When MgCd3Se2Te2 in P3m1 is calculated with SevenNet-0 (machine-learned potential) (remark: without LO-TO splitting), the highest-frequency Γ mode without LO–TO splitting is 255 cm^-1.

When CaInAl2As in P3m1 is calculated with PBE (remark: without LO-TO splitting), the highest-frequency Γ mode without LO–TO splitting is 246 cm^-1.

When ordered Hf0.5Zr0.5N in P-6m2 is calculated with PBEsol (remark: without LO-TO splitting), the highest-frequency Γ mode without LO–TO splitting is 656 cm^-1.

When magnesium tantalum niobium oxide (MgTaNbO6) in P-421m is calculated with PBEsol (remark: without LO-TO splitting), the highest-frequency Γ mode without LO–TO splitting is 870 cm^-1.

We ran PBEsol on Ge3C in P3m1 (remark: without LO-TO splitting) and found that its highest-frequency Γ mode without LO–TO splitting is 634 cm^-1.

We ran RPBE on BeGeAs2 in R3m (remark: doubtful; without LO-TO splitting) and found that its highest-frequency Γ mode without LO–TO splitting is 754 cm^-1.

When InGaSeTe in R3m is calculated with PBE+D3(BJ) (remark: without LO-TO splitting), the highest-frequency Γ mode without LO–TO splitting is 250 cm^-1.

When lithium niobium bismuth oxide (Li2NbBiO6) in R-3 is calculated with PBE (remark: without LO-TO splitting), the highest-frequency Γ mode without LO–TO splitting is 721 cm^-1.

We ran PET-OMat-S (machine-learned potential) on ruthenium palladium silicide (RuPdSi4) in R-3m (remark: without LO-TO splitting) and found that its highest-frequency Γ mode without LO–TO splitting is 340 cm^-1.

We ran SevenNet-l3i5 (machine-learned potential) on V2RhCoGe2 in Pmn21 (remark: doubtful: it relaxed to a cell whose proportions differ from the given one's by over 8%; without LO-TO splitting) and found that its highest-frequency Γ mode without LO–TO splitting is 268 cm^-1.

We ran PBE+D3(BJ) on ordered In0.5Ga0.5S0.5Se0.5 in R3m (remark: without LO-TO splitting) and found that its highest-frequency Γ mode without LO–TO splitting is 307 cm^-1.

When gold indium antimonide (AuIn2Sb2) in P2/c is calculated with PBEsol (remark: without LO-TO splitting), the highest-frequency Γ mode without LO–TO splitting is 148 cm^-1.